Rb3Na(SeO3)2 [P-3m1] was studied in r²SCAN shifted to the HSE06 gap, where its RI (long-wavelength limit) equals 1.66, its optical dielectric constant equals 2.74, its n at 589 nm equals 1.68, its long-wavelength birefringence equals 0.097, its Δn at 589 nm equals 0.104 and its Abbe number (ν_d) equals 41.
Within r²SCAN+rVV10 shifted to the HSE06 gap, C8H3Cl2FN2 [No. 14] is found to have a RI (long-wavelength limit) of 1.90, an optical dielectric constant of 3.62, a n at 589 nm of 1.98, a long-wavelength birefringence of 0.477, a Δn at 589 nm of 0.555 and an Abbe number (ν_d) of 15.
C10H8N2O [No. 2] was studied in r²SCAN+rVV10 shifted to the HSE06 gap, where its RI (long-wavelength limit) equals 1.86, its optical dielectric constant equals 3.48, its n at 589 nm equals 1.98, its long-wavelength birefringence equals 0.635, its Δn at 589 nm equals 0.852 and its absorption threshold for vertical transitions at α = 1 μm⁻¹ equals 3.25 eV.
PdIn6Ga2O8 [Fm-3m] was studied in r²SCAN shifted to the HSE06 gap, where its RI (long-wavelength limit) equals 2.49, its optical dielectric constant equals 6.21, its n at 589 nm equals 2.86, its absorption threshold for vertical transitions at α = 1 μm⁻¹ equals 1.94 eV, its theoretical onset energy in excess of the band gap E_g equals 0.06 eV and its absorption threshold for vertical transitions at α = 10 μm⁻¹ equals 2.62 eV.
Within r²SCAN+rVV10 shifted to the HSE06 gap, Mg4MnTe4S [No. 82] is found to have a RI (long-wavelength limit) of 2.25, an optical dielectric constant of 5.08, a n at 589 nm of 2.38, a long-wavelength birefringence of 0.003, a Δn at 589 nm of 0.006 and an Abbe number (ν_d) of 13.
Cu2InO4 [No. 88] was studied in r²SCAN shifted to the HSE06 gap, where its RI (long-wavelength limit) equals 2.76, its optical dielectric constant equals 7.64, its n at 589 nm equals 3.10, its long-wavelength birefringence equals 0.587, its Δn at 589 nm equals 1.155 and its absorption threshold for vertical transitions at α = 1 μm⁻¹ equals 1.83 eV.
Within r²SCAN+rVV10 shifted to the HSE06 gap, CsRb2PdCl5 [No. 127] is found to have a RI (long-wavelength limit) of 1.72, an optical dielectric constant of 2.97, a n at 589 nm of 1.76, a long-wavelength birefringence of 0.071, a Δn at 589 nm of 0.083 and an Abbe number (ν_d) of 25.
Within r²SCAN shifted to the HSE06 gap, K2Pt(CN)4Cl2 [P21/c] is found to have a RI (long-wavelength limit) of 1.72, an optical dielectric constant of 2.97, a n at 589 nm of 1.76, a long-wavelength birefringence of 0.066, a Δn at 589 nm of 0.090 and an Abbe number (ν_d) of 29.
AgPdInO4 [No. 74] was studied in r²SCAN shifted to the HSE06 gap, where its RI (long-wavelength limit) equals 2.71, its optical dielectric constant equals 7.37, its n at 589 nm equals 3.61, its long-wavelength birefringence equals 0.035, its Δn at 589 nm equals 0.456 and its absorption threshold for vertical transitions at α = 1 μm⁻¹ equals 1.99 eV.
Within r²SCAN+rVV10 shifted to the HSE06 gap, Cs6HgCl8 [No. 148] is found to have a RI (long-wavelength limit) of 1.68, an optical dielectric constant of 2.82, a n at 589 nm of 1.71, a long-wavelength birefringence of 0.000, a Δn at 589 nm of 0.001 and an Abbe number (ν_d) of 35.
Within r²SCAN+rVV10 shifted to the HSE06 gap, C5H7NO [No. 14] is found to have a RI (long-wavelength limit) of 1.75, an optical dielectric constant of 3.08, a n at 589 nm of 1.80, a long-wavelength birefringence of 0.338, a Δn at 589 nm of 0.387 and an Abbe number (ν_d) of 20.
Within r²SCAN shifted to the HSE06 gap with spin–orbit coupling, Ba2LaPaO6 [No. 14] is found to have a RI (long-wavelength limit) of 1.93, an optical dielectric constant of 3.72, a n at 589 nm of 1.96, a long-wavelength birefringence of 0.018, a Δn at 589 nm of 0.019 and an Abbe number (ν_d) of 44.
Within r²SCAN shifted to the HSE06 gap, BaGeV2O8 [C2/m] is found to have a RI (long-wavelength limit) of 1.93, an optical dielectric constant of 3.74, a n at 589 nm of 1.98, a long-wavelength birefringence of 0.079, a Δn at 589 nm of 0.083 and an Abbe number (ν_d) of 28.
LiNpCl6 [R-3] was studied in r²SCAN+rVV10 shifted to the HSE06 gap, where its RI (long-wavelength limit) equals 1.96, its optical dielectric constant equals 3.83, its n at 589 nm equals 2.05, its long-wavelength birefringence equals 0.006, its Δn at 589 nm equals 0.010 and its absorption threshold for vertical transitions at α = 1 μm⁻¹ equals 2.60 eV.
Within r²SCAN shifted to the HSE06 gap, NaLiV2O6 [No. 15] is found to have a RI (long-wavelength limit) of 1.92, an optical dielectric constant of 3.68, a n at 589 nm of 1.98, a long-wavelength birefringence of 0.108, a Δn at 589 nm of 0.112 and an Abbe number (ν_d) of 23.
o-phosphorus pentoxide was studied in r²SCAN shifted to the HSE06 gap, where its RI (long-wavelength limit) equals 1.57, its optical dielectric constant equals 2.47, its n at 589 nm equals 1.58, its long-wavelength birefringence equals 0.046, its Δn at 589 nm equals 0.048 and its Abbe number (ν_d) equals 84. As measured, it has a refractive index of 1.578 (orthorhombic, at 589 nm, middle principal value, metastable phase) and a size of the birefringence of 0.044 (orthorhombic (metastable)).